Simulation summary

compound	symmetry	case	functional	remark	substitution energy [eV]
In2Al2BAs5	R3m	Ge substituting for In (site 2 of 2), 1 in 8	r2SCAN+rVV10	doubtful	1.0
SrLa2HfO6	R3	N substituting for O (next to 1 Hf, 2 La and 1 Sr), 1 in 18	HSE06	-	5.6
PtV3Hf2	#166	Zn_Pt defect, 1 in 4	PBEsol	-	2.4
NiCeAs	#187	Al_As defect, 1 in 8	PBEsol	-	2.2
Rh4ZrSc5	#123	Ti_Sc defect (site 1 of 3), 1 in 20	PBEsol	-	0.6
W3TaS2Se6	#156	N_S defect (site 2 of 2), 1 in 6	LDA	doubtful: it includes the strain energy of another functional's geometry	1.4
Si2CGe	Pmc21	Pb substituting for Si (site 1 of 4), 1 in 16	MACE-MPA-0 (machine-learned potential)	doubtful: it relaxed to a cell whose proportions differ from the given one's by over 8%	1.4
zinc telluride (ZnTe)	#216	W_Zn defect, 1 in 16	PBEsol	-	4.8
Cr3Si	Pm-3n	Co substituting for Cr, 1 in 24	r2SCAN	-	0.7
WV4Ti	#216	Hf_V defect, 1 in 16	mBEEF	doubtful: it includes the strain energy of another functional's geometry	1.3
ordered SnS0.5Se1.5	#156	In_Sn defect (site 1 of 4), 1 in 12	r2SCAN+rVV10	-	0.5
Sc4RhPd2Ga	R-3m	Cu substituting for Pd, 1 in 8	HSE06	doubtful: it includes the strain energy of another functional's geometry	1.4